Computed values

1. WC-type TaC: PET-OMat-S (machine-learned potential) (remark: without LO-TO splitting) highest zone-center phonon 493 cm-1
2. VRh [Pm-3m], in the VCo lattice: LDA (remark: without LO-TO splitting) highest zone-center phonon 172 cm-1
3. Cu7Ga [Fm-3m]: HSE (remark: without LO-TO splitting) highest zone-center phonon 233 cm-1
4. W2CoIr3 [R-3m]: SevenNet-0 (machine-learned potential) (remark: not the ground state; without LO-TO splitting) highest zone-center phonon 311 cm-1
5. Rb2KIrO6 [Fm-3m]: GGA-PBEsol (remark: without LO-TO splitting) highest zone-center phonon 789 cm-1
6. MgBe2SeS2 [Cc]: HSE (remark: without LO-TO splitting) highest zone-center phonon 562 cm-1
7. CuAgSn [R-3m]: GGA-PBEsol (remark: without LO-TO splitting) highest zone-center phonon 202 cm-1
8. ordered Cs0.5Li0.5I [P4/nmm], uniaxial strain ∥ [001]: -1.5%: GGA-PBEsol (remark: without LO-TO splitting) highest zone-center phonon 336 cm-1
9. Ta3Ru4Cu [Pmmm], uniaxial strain ∥ [001]: +1.5%: HSE (remark: without LO-TO splitting) highest zone-center phonon 236 cm-1
10. BeCd2ZnTe4 [R3m], (0001) biaxial strain, ε = +2%: GGA-PBEsol (remark: without LO-TO splitting) highest zone-center phonon 461 cm-1
11. Zn2Sb2O7 [C2/c], in the Zn2V2O7 lattice: GGA-PBEsol (remark: without LO-TO splitting) highest zone-center phonon 811 cm-1
12. MgCu5 [Cmmm]: GGA-PBEsol (remark: without LO-TO splitting) highest zone-center phonon 316 cm-1